Calculated properties

- Al5As2Sb3 (I-4m2): GGA-PBEsol (remark: doubtful) ε(0) 13.2